1L WSe$_2$ covered by amorphous Al$_2$O$_3$, mean line of the regular Se atoms inside the monolayer WSe2 in a stack by r2SCAN ΔSCF on HSE06+D3(BJ) geometries (remark: one small model of the interface) => difference of the Se 3d binding energy from that of gaseous H2Se (the solid's counted from the valence band maximum of monolayer WSe2, and the gas's from the vacuum level) -8.28 eV